DFT results

Task: estimate the vdW-DF3-opt2 result for CoAlGe (P4/nmm).
Answer: density of states N(E) averaged over approximately EF ± 0.4 eV 0.634 states/eV per atom

Task: estimate the MS0 result for the (110) surface of Ca2Au3Al4Si2 (Cmmm) (8.1 Å film).
Answer: density of states N(E) averaged over approximately EF ± 0.2 eV 0.411 states/eV per atom

Q: What does DFT (r2SCAN) give for Sn3Si13 (R3m)?
A: The lattice constant a is 3.995 angstrom and the unit-cell parameter c is 78.64 angstrom.

Task: estimate the r2SCAN+rVV10 result for Co4Ga3Sn (R-3m).
Answer: density of states N(E) averaged over approximately EF ± 0.4 eV 0.412 states/eV per atom, spin polarization ratio near the Fermi energy 8.52 % and maximum spin magnetic moment on a single atom 0.837 μB

Q: What does DFT (LDA) give for aluminum on the platinum site (AlPt) in PtAg3 (Pm-3m) (1-in-8 replacement)?
A: The density of states N(E) averaged over approximately EF ± 0.4 eV is 0.280 states/eV per atom.

Task: estimate the rev-vdW-DF2+U result for a (110) slab of K2NiO2 (thickness ≈ 11 Å).
Answer: net magnetization 0.40 μB/atom

Task: estimate the AM05 result for A15 Mo3Si.
Answer: density of states N(E) averaged over approximately EF ± 0.4 eV 0.480 states/eV per atom

Task: estimate the PBEsol+DMFT result for TaW2Mo2 (R-3m).
Answer: maximum long-time d-shell magnetic moment in the paramagnetic phase 0.074 μB, largest unscreened (instantaneous) d-shell local moment 1.735 μB and quasiparticle mass enhancement 1/Z 1.035